First-principles data

Q: What does DFT-r2SCAN give for Zr4N (Pm-3m)?
A: The mean atoms-in-molecules (AIM) charge on Zr is 0.51 e and the mean atoms-in-molecules (AIM) charge on N is -2.04 e.

Q: What does r²SCAN+rVV10 give for Cs$_9$Fe$_2$Se$_7$ (P2$_1$3, no. 198)?
A: The E$_{form}$ is -1.21 eV per atom.

Task: estimate the r²SCAN with spin–orbit coupling result for Ra$_2$Se$_3$Sr (P-3m1, no. 164).
Answer: split-off energy Δ$_{so}$ 0.47 eV, valence-band spin splitting 0.00 meV, spin-splitting parameter α of the valence band 0.00 eV Å, spin-orbit-induced spin splitting in the conduction band 0.00 meV and conduction band spin splitting parameter α$_c$ 0.00 eV Å

Task: estimate the DFT-r2SCAN result for Sc2Ag (I4/mmm).
Answer: μ$_{0M}$ 0.30 T and spin polarization ratio at the Fermi level 41 %

Q: What does DFT-r2SCAN give for Au$_5$MnZn$_4$ (P4/mmm, no. 123)?
A: The wavelength of the reflectance dip is 460 nm and the reflectivity at the dip wavelength is 60 %.

Task: estimate the r²SCAN+rVV10 result for C$_{28}$H$_{20}$Cl$_2$F$_{10}$P$_2$Pt (P-1, no. 2).
Answer: E$_{form}$ -0.41 eV per atom

Task: estimate the DFT-HSE06 result for Bi$_3$Ca$_3$La (P2$_1$3, no. 198).
Answer: computed E$_g$ (direct) 1.11 eV, computed E$_g$^SOC 0.51 eV and computed lowest direct energy gap with spin–orbit effects 0.54 eV

Q: What does DFT-r2SCAN give for Rh$_4$Sn$_6$Y (I-42m, no. 121)?
A: The Y-site V$_{zz}$ is 9.05 ×10²¹ V/m², the EFG asymmetry (Y) is 0.00, the Rh-site V$_{zz}$ is -4.23 ×10²¹ V/m² and the EFG asymmetry (Rh) is 0.19.

Task: estimate the DFT-r2SCAN result for AgMg$_2$Ni (P4/mmm, no. 123).
Answer: E$_{form}$ -0.09 eV per atom

Task: estimate the r²SCAN+rVV10 result for GaP$_3$Sr$_3$ (Pnma, no. 62).
Answer: E$_{form}$ -1.17 eV per atom

Task: estimate the DFT-r2SCAN result for Sc2MoRu3 (Cmmm).
Answer: bulk modulus B 188 GPa

Task: estimate the DFT-r2SCAN result for Ni$_3$SiW$_2$ Laves phase.
Answer: Ni spin moment magnitude (with SOC) 0.44 μB and total spin moment M$_{spin}$ with spin–orbit coupling (SOC) 1.45 μB per formula unit

Q: What does r²SCAN shifted to the HSE06 gap give for AcN$_4$Rb$_2$Re (Pmn2$_1$, no. 31)?
A: The threshold energy for direct absorption of 1 per micrometer is 3.45 eV, the computed blueshift of the absorption onset from the bandgap is 0.44 eV, the threshold energy for direct absorption of 10 per micrometer is 3.68 eV, the α$_{dir}$(589 nm) is 0.00 per μm and the ideal solar cell efficiency η (thickness L = 0.5 μm, direct absorption) is 1.6 %.

Q: What does DFT-r2SCAN give for AlCaIr$_2$Y (Imm2, no. 44)?
A: The density of states at the Fermi level is 0.51 per eV per atom.

Task: estimate the DFT-r2SCAN result for B$_4$Cr$_2$W (Immm, no. 71).
Answer: optical dielectric constant (real part, 633 nm) -3.7 and Im(ε) at 633 nm 24

Task: estimate the r²SCAN+U result for Cr$_3$O$_8$P$_2$ (P-1, no. 2).
Answer: first-order pressure coefficient of the electronic gap -86.7 meV/GPa, computed band-gap deformation potential dE_g/d ln V 4.77 eV, normalized volume derivative of the magnetic moment, (V/M)(dM/dV) 0.07 and bulk modulus −V(∂P/∂V) 55.0 GPa

Q: What does DFT-r2SCAN give for Zr2NiAs (P21/m) (remark: metallic, and in good metals electrons carry most of the heat)?
A: The κ$_e$ (Wiedemann–Franz, 300 K) is 15 W m⁻¹ K⁻¹, the ratio of bulk to shear moduli (K/G) is 1.84, the longitudinal sound velocity v$_L$ is 5.92 km s⁻¹, the shear wave velocity is 3.32 km s⁻¹, the mean acoustic wave velocity is 3.69 km s⁻¹, the Debye temperature is 423 K and the κ$_{min}$ is 1.0 W m⁻¹ K⁻¹.

Task: estimate the DFT-r2SCAN result for CsTlAg2F6 (R3).
Answer: shortest Tl–F distance 2.18 Å, shortest Ag–F distance 2.38 Å and shortest Cs–F distance 2.92 Å

Q: What does DFT-r2SCAN give for Sc2VInC (P4/mmm)?
A: The Sc 3d partial density of states at the Fermi level per eV per Sc atom is 0.32, the V 3d partial density of states at the Fermi level per eV per V atom is 0.58, the In 5s partial density of states at the Fermi level per eV per In atom is 0.006, the In 5p partial density of states at the Fermi level per eV per In atom is 0.068 and the C 2p partial density of states at the Fermi level per eV per C atom is 0.028.

Q: What does DFT-r2SCAN give for BaO$_6$SnTe (P312, no. 149)?
A: The Te-site V$_{zz}$ is 2.09 ×10²¹ V/m², the EFG asymmetry (Te) is 0.00, the O-site V$_{zz}$ is 10.3 ×10²¹ V/m², the EFG asymmetry (O) is 0.66, the magnitude of C$_Q$(O) is 6.37 MHz and the position of the highest-frequency peak in the oxygen NQR spectrum is 1.78 MHz.

Task: estimate the DFT-r2SCAN result for Al$_2$La$_3$Si$_4$ (C2/m, no. 12).
Answer: width of the hyperbolic frequency range 0.00 eV and interband ε$_2$ averaged over 800–2500 nm 39

Task: estimate the DFT-r2SCAN result for Rb2LiCoH6 (P-3m1).
Answer: bulk modulus B 20 GPa

Task: estimate the r²SCAN+U result for brownmillerite Co$_2$La$_2$O$_5$.
Answer: mean atoms-in-molecules (AIM) basin volume for La 18.5 Å3, mean atoms-in-molecules (AIM) basin volume for Co 10.3 Å3 and mean atoms-in-molecules (AIM) basin volume for O 13.4 Å3

Q: What does r²SCAN+U+rVV10 give for F$_2$FeN (C2/m, no. 12)?
A: The c-axis hole mass m$_h$,c is 11 mₑ and the b-axis hole effective mass is 12 mₑ.